Compound	Space group	Functional	Remark	Formation energy [eV per atom]
ordered Hf₀.₅Zr₀.₂₅Ti₀.₂₅SSe	No. 1	PET-OMAD-S+D3(BJ) (machine-learned potential)	-	-1.44
IrCuAl₆	No. 123	MACE-MPA-0 (machine-learned potential)	-	-0.27
HfTaS₃Se	No. 156	r2SCAN+rVV10	-	-1.43
RePt8	I4/mmm	BEEF-vdW	-	-0.03
V₂MoRe	No. 216	mBEEF	-	-0.28
KTl2TaSe4	I-42m	r²SCAN	-	-0.92
CaAg₅	No. 216	MS2	doubtful: it includes the strain energy of another functional's geometry	-0.13
SnPt₂S₄Se₂	No. 156	r2SCAN+D3(BJ)	-	-0.48
Zn₂InAl₂	No. 139	GGA-PBEsol	-	0.07
ZnCrO₃	No. 148	GGA-PBEsol	-	-1.71
SnZnSeTe	Pm	HSE	-	-0.40
BaMoF6	R-3	GGA-PBEsol	-	-2.99
ordered Ti₀.₅Zr₀.₅Zn	No. 225	DFT-LDA	-	-0.22
ordered CaAg₄Zn₀.₅Hg₀.₅	No. 187	PET-MAD-S 1.6 (machine-learned potential)	-	-0.16
HfPdNiAl	F-43m	SevenNet-l3i5 (machine-learned potential)	-	-0.72
AgCdIrH₆	No. 216	PET-MAD-S 1.6 (machine-learned potential)	-	0.00